Calculated properties

Compound & Symmetry & Case & Functional & Remark & Result \\
\hline
clean Ge(100)-p(2×2) with buckled dimers & - & surface Ge atom (bonded to 3 Ge, and to O of the adsorbate; 0.5 Å below the adsorbate-free surface's top heavy atom) beside the adsorbed product of the step MoO2Cl* → MoO2* + Cl* (earlier: MoO2Cl2 dissociates at its bond to Cl), coverage 0.78 per nm² & r2SCAN on r2SCAN+rVV10 geometries & the product may have lower forms & Bader charge on Ge in the ground state 0.53 e; Ge Bader charge (core-hole state, incl. hole charge) 0.32 e \\
Si$_{0.5}$Ge$_{0.5}$(100) slab with one Si-bound OH and one Ge-bound H per dimer, alternating between the two sides of the row & - & surface Ge atom (bonded to H and 3 Ge; 2.8 Å below the adsorbate-free surface's top heavy atom) beside reacted F2 (split into 2 × F (on Si)), coverage 0.82 per nm² & r2SCAN on r2SCAN+rVV10 geometries & one random arrangement of the alloy; other products may be lower & Bader charge on Ge in the ground state 0.27 e; Ge Bader charge (core-hole state, incl. hole charge) -0.02 e \\
one additional Ge atom in an H-free amorphous SiOC network with 9% C & - & charge 0, mean over cells & DFT (r2SCAN) & the glass is a bond-switching model & atoms-in-molecules charge of Ge in the pre-migration state 0.94 e; M$_{tot}$ at the migration IS 0.0 μ_B; distance from Ge to its nearest atom at the start of migration 1.89 Å; network deformation energy of the glass in the initial configuration of the diffusion hop 3.89 eV \\
dinickel silicide (Ni$_{2}$Si) & No. 62 & interstitial Ge (Ge$_{i}$) diffusion, axes b < a < c & DFT (r2SCAN) & - & net Bader charge of the Ge atom in the transition state -0.15 e; magnetic moment of Ge at the transition state 0 μ_B; transition-state relaxation volume 24.4 Å³; shortest Ge-Ni interatomic distance at the saddle point 2.17 Å; shortest Ge-Si interatomic distance at the saddle point 2.25 Å \\